Simulation summary

a-SiO₂ with an OH site density of 4.1 sites/nm², reaction O-[C4H12NSi]* + Ru(EtCp)(NC4H4) → O-Ru(NC4H4)* + [C4H12NSi]EtCp (Ru(EtCp)(NC4H4) = (ethylcyclopentadienyl)(pyrrolyl)ruthenium) at a full inhibitor layer of bis(dimethylamino)dimethylsilane (bound by SiMe2(NMe2)2 + H* → SiC4H12N* + C2H7N; 2.1 per nm²), 1.45 nm² cell, gas at 10 Pa / transition-state theory on ωB97M-V//r²SCAN+rVV10 (remark: not checked against measurements; a higher saddle may lie on the way; from a constrained structure, not a true saddle; one patch of a glass that a learned potential made; the slab has a lower form; with estimated vibrations) / log10 of the rate constant of the reaction from the adsorbed state in s⁻¹ (250 °C) -25.5
β-Si₃N₄(0001) with 6.0 OH/nm² and 6.0 NH/nm², reaction AcOH → OAc* + H* (by O-H scission, opening one of the surface's Si-N bonds; AcOH = acetic acid), 1.50 nm² cell, gas at 10 Pa / transition-state theory on HSE06-D3(BJ)//r²SCAN+rVV10 (remark: r2SCAN+rVV10 missed its lab check on sticking probabilities; a higher saddle may lie on the way; a lower path may exist; the slab has a lower form; with estimated vibrations) / log10 of the rate constant of the reaction from the adsorbed state in s⁻¹ (250 °C) -6.5
a-HfO₂ with an OH site density of 6.7 sites/nm², reaction O-H* + HfCl4 → O-HfCl3* + HCl at a full inhibitor layer of butylamine (bound by BuNH2 + OH* → C4H10N* + H2O; 4.2 per nm²), 1.19 nm² cell, gas at 10 Pa / transition-state theory on optB88-vdW//r²SCAN+rVV10 (remark: not checked against measurements; from a constrained structure, not a true saddle; one patch of a glass that a learned potential made; the top may be a constrained point on the way into the layer; with estimated vibrations) / log10 of the rate constant of the reaction from the adsorbed state in s⁻¹ (250 °C) 8.9
bare Cu(111), reaction HfCp(NMe2)3 → Hf(C5H5)(NMe2)2* + NMe2* (HfCp(NMe2)3 = (cyclopentadienyl)tris(dimethylamido)hafnium) at a full inhibitor layer of butylamine (bound by BuNH2 → C4H10N* + ½ H2; 6.1 per nm²), 1.48 nm² cell, gas at 10 Pa / transition-state theory on optB88-vdW//r²SCAN+rVV10 (remark: not checked against measurements; a surface atom is drawn up, over an unknown barrier; an inhibitor lifts off the surface, over an unknown barrier; from a constrained structure, not a true saddle; includes a rearrangement of the surface; with estimated vibrations) / log10 of the rate constant of the reaction from the adsorbed state in s⁻¹ (250 °C) -14.8
clean W(110), reaction [S]* + SiH3(NiPr2) → NiPr2* + [S]SiH3 (SiH3(NiPr2) = (diisopropylamino)silane) at a full inhibitor layer of butanethiol (bound by BuSH → C4H9* + S* + ½ H2; 2.7 per nm²), 1.48 nm² cell, gas at 10 Pa / transition-state theory on rev-vdW-DF2//r²SCAN+rVV10 (remark: not checked against measurements; from a constrained structure, not a true saddle; with estimated vibrations) / log10 of the rate constant of the reaction from the adsorbed state in s⁻¹ (250 °C) -28.1
a-Al₂O₃ with an OH site density of 7.2 sites/nm², reaction AlMe3 → AlMe2* + Me* (AlMe3 = trimethylaluminium) at a full inhibitor layer of bis(dimethylamino)dimethylsilane (bound by SiMe2(NMe2)2 + H* → SiC4H12N* + C2H7N; 1.8 per nm²), less one molecule per cell,, 1.11 nm² cell, gas at 10 Pa / transition-state theory on HSE06-D3(BJ)//r²SCAN+rVV10 (remark: not checked against measurements; one patch of a glass that a learned potential made; the slab has a lower form; with estimated vibrations) / log10 of the rate constant of the reaction from the adsorbed state in s⁻¹ (250 °C) 8.8
clean Ru(0001), reaction [C2F3O2]* + HfCp(NMe2)3 → NMe2* + [C2F3O2]Hf(C5H5)(NMe2)2* (HfCp(NMe2)3 = (cyclopentadienyl)tris(dimethylamido)hafnium) at a full inhibitor layer of CF3COOH (bound by CF3COOH → C2O2F3* + ½ H2; 6.3 per nm²), 1.57 nm² cell, gas at 10 Pa / transition-state theory on rev-vdW-DF2//r²SCAN+rVV10 (remark: not checked against measurements; a surface atom is drawn up, over an unknown barrier; from a constrained structure, not a true saddle; its electronic state is in doubt; the adsorbed precursor is ionized, so this holds only at about one per cell; with estimated vibrations) / log10 of the rate constant of the reaction from the adsorbed state in s⁻¹ (250 °C) -74.3
TiN(111) with θ(O) = 1 at the next N sites and θ(H) = 1/3 on top of the O, reaction H2 → H* + H*, 0.93 nm² cell, gas at 10 Pa / transition-state theory on rev-vdW-DF2//r²SCAN+rVV10 (remark: r2SCAN+rVV10 missed its lab check on barriers; with estimated vibrations) / log10 of the rate constant of the reaction from the adsorbed state in s⁻¹ (250 °C) -14.6